First-principles data

Within DFT-r2SCAN, a Zn atom (bonded to 3 O; to 4 O without the defect; 2.92 Å from the defect) at an O vacancy (charge 0; the missing O was bonded to 1 In and 2 Zn; nearest metals In at 1.7 Å, Zn at 1.7 Å, Zn at 2.9 Å, Ga at 3.1 Å and Ga at 3.3 Å) in amorphous InGaZnO4 of low density (5.24 g/cm³) (remark: not checked against measurements; a learned potential made the glass; with the core hole its sign may differ) is found to have an initial-state Zn 1s core-level shift (CLS) from the mean Zn binding energy in the defect-free film of 1.05 eV and a ΔE<sub>B</sub>(Zn 1s, initial state) with respect to the same site in the defect-free cell of 1.26 eV.